Crystal, Space group, Theory, Result
InAuCs2H6, "Cm, No. 8", HSE06, polycrystalline transverse sound velocity 0.916 km/s; Debye temperature from elastic constants 106.6 K
AuPdYMg, "F-43m, No. 216", r2SCAN, formation energy from the elements -0.81 eV per atom